Simulation summary

When PdAgF4 in P2_1/c, monoclinic is calculated with PBEsol, the formation energy is -1.2 eV atom⁻¹.

We ran r2SCAN on Nb10C7 in C2/m, monoclinic and found that its average DOS within approximately ±0.4 eV of the Fermi level is 0.413 states/eV per atom.

When MnNi2Al3 in P4/mmm, tetragonal is calculated with HSE06, the calculated bandgap is 0.0 eV.

When Y6Bi3TeSe2 in C2/m, monoclinic is calculated with r2SCAN, the minimum atomic pair distance r_min is 2.961 Å.

When RbAuSeS2 in C2/c, monoclinic is calculated with PBEsol, the Debye temperature from elastic wave velocities is 133.2 K.

We ran BEEF-vdW on a (100)-oriented surface of FePtPdNi in I-4m2, tetragonal (5.7 Å slab) (remark: doubtful) and found that its spin polarisation of the electronic states near the Fermi level is -74.42 %.

When a (100)-oriented surface of CuFeSb in P4/nmm, tetragonal (7.7 Å slab) is calculated with r2SCAN, the workfunction is 4.5 eV.

When Y2CuSe in Cmcm, orthorhombic is calculated with LDA (remark: doubtful: it includes the strain energy of another functional's geometry), the formation energy is -1.0 eV atom⁻¹.

When a (100) film of Co2PtNi3Al6 (about 12 Å thick ({102} on the underlying tetragonal axes)) is calculated with HSE06, the average DOS within approximately ±0.2 eV of the Fermi level is 0.247 states/eV per atom, the spin polarisation of the electronic states near the Fermi level is -4.11 % and the highest spin moment of any atom is 1.645 μ_B.

We ran vdW-DF2 on a (100)-oriented surface of TiVAs in P4/nmm, tetragonal (8.9 Å slab) and found that its workfunction is 3.7 eV.

When a neutral Zn vacancy in ScZnRhO4 in Imma, orthorhombic (relative to the pure elements, supercell of 28 atoms) is calculated with PBEsol (remark: doubtful), the ΔEf is 3.5 eV.

We ran LDA on Ni3AgCu2Al8 in Pm, monoclinic and found that its average DOS within approximately ±0.4 eV of the Fermi level is 0.393 states/eV per atom.

When a (110)-oriented surface of TaNbMoMn in F-43m, cubic (6.6 Å slab) is calculated with r2SCAN, the average nearest-neighbour interatomic distance is 2.684 Å, the slab thickness between the outermost nuclei is 4.449 Å and the minimum atomic pair distance r_min is 2.653 Å.

We ran PBEsol on the (100) surface of YCoSn in Pnma (7.2 Å film) and found that its workfunction is 4.4 eV.

When ZrInSeS in R3m, rhombohedral is calculated with r²SCAN+SOC, the formation energy is -1.2 eV atom⁻¹.

We ran GW (G0W0@r²SCAN) on an isolated sheet of InSiTe3 in P-31m, trigonal (1L) and found that its calculated bandgap is 1.9 eV.